PBE+D3(BJ) gives rhombohedral BiMg2Cl (R3m) an enthalpy of formation of -0.6 eV atom⁻¹. GGA-PBE predicts that tetragonal Zr3HfO8 (I-42m) has an atomic volume of 12 Å^3/atom. PET-OMat-S (machine-learned potential) gives WMoO6 (P4/nmm) (-3% biaxial strain in the (001) plane) an E_strained − E_unstrained of 31.41 meV per atom and an average in-plane normal stress (+ tensile, − compressive) of -10.67 GPa. r²SCAN gives GaSc3O6 (R3) (-2% biaxial strain in the (0001) plane) a unit-cell edge length a of 5.157 angstrom, a c lattice constant of 14.33 angstrom, a density of 4.537 g/cc, a mean NN distance of 1.996 angstrom, a shortest bond length from Ga to its first coordination sphere of 1.946 angstrom and a maximum first-shell Ga–neighbour separation r_max of 2.078 angstrom. GGA-PBE predicts that orthorhombic NbTaN2 (Imm2) (remark: doubtful) has an average electronic part of the relative permittivity of 23.20 and a direction-averaged n(0) of 4.817. GGA-PBE predicts that CoNiSi2 (P4/mmm) (-3.6% biaxial strain in the (100) plane) has a DOS within ~0.2 eV of E_F of 0.583 states/eV per atom, an E_strained − E_unstrained of 7.136 meV per atom and an average in-plane normal stress (+ tensile, − compressive) of -1.856 GPa. GGA-PBE gives Ag2VNbO6 (R3) an enthalpy of formation of -1.7 eV atom⁻¹. r²SCAN gives SiSn (Cm) (+1.5% uniaxial strain along [010]) an atomic volume of 27 Å^3/atom. PET-OMAD-S (machine-learned potential) gives CdHgSeTe (R3m) an atomic volume of 31 Å^3/atom. GGA-PBEsol predicts that PdNiSi (F-43m) has a density of 7.611 g/cc, a mean NN distance of 2.392 angstrom, a unit-cell edge length a of 5.525 angstrom and a ⟨d⟩ from the Pd site to its 4 NNs of 2.392 angstrom. revPBE predicts that a two-dimensional structure of TiHfSe4 (uniaxially strained by +4% along a shortest lattice vector) has a work function φ of 5.2 eV. GGA-PBE predicts that monoclinic PtHf4Si3 (Pm) has a DOS within ~0.2 eV of E_F of 0.578 states/eV per atom. LDA gives orthorhombic Cr2YB6 (Immm) a DOS within ~0.2 eV of E_F of 0.434 states/eV per atom. MACE-MPA-0 (machine-learned potential) predicts that orthorhombic SbO2 (antimony tetroxide) (Pna21) has an energy relative to the C2/c phase of -2.87 meV per atom. GGA-PBEsol predicts that double perovskite barium magnesium tungstate has a lowest Γ-point phonon frequency excluding acoustic modes (imaginary reported as negative) of 117.6 cm⁻¹, an average electronic part of the relative permittivity of 4.610, a direction-averaged n(0) of 2.147 and a refractive index difference n_e − n_o of 0.000. LDA gives MgGeSn4O6 (P4mm) (at 1.5 GPa) a m_h* (harmonic average over directions) of 1.377 m_e.